First-principles data

Cd₃Be₅S₄Se₄ (P3m1, #156) was studied in rVV10, where its direction-averaged hole mass mh (harmonic mean) equals 0.351 m_0. UPdSb2 (P4/nmm) was studied in PET-OMat-S (machine-learned potential), where its cell volume per atom equals 23.0 Å³/atom. Within PET-OMAD-S+D3(BJ) (machine-learned potential), Sc₄Sb₂Se₉ (Cm, #8) (remark: without LO-TO splitting) is found to have a highest Γ-point phonon frequency of 287 cm⁻¹. Within LDA, CsIH6 (R-3m) is found to have a ΔEf of 0.46 eV/atom. Within OFR2, Ti₂TaMo₅ (I4/mmm, #139) is found to have a N(E) within ~0.4 eV of EF of 1.081 states/eV per atom. Within r2SCAN, Ca3Ni2O5 (Cmmm) is found to have a ΔEf of -2.29 eV/atom. Within PBEsol, Y2Co2CIn2 (C2/m) (at 2.5 GPa) is found to have a cell volume per atom of 17.6 Å³/atom. Within PBEsol, Ti₂FeIr₂PdTl₂ (P4̄m2, #115) (on the lattice of Ti2FeIr2PdAl2) is found to have a N(E) within ~0.2 eV of EF of 0.533 states/eV per atom, a spin polarization around the Fermi energy of 27.06 %, a second-order elastic constant C11 of 433.4 GPa, a second-order elastic constant C12 of 211.4 GPa, a second-order elastic constant C13 of 378.3 GPa and a second-order elastic constant C33 of 352.0 GPa.